CaCo2SiP (I4mm), Ru atom occupying a Co lattice site (RuCo), substituted fraction x = 1/10 by HSE06 => density of states N(E) averaged over approximately EF ± 0.4 eV 0.234 states/eV per atom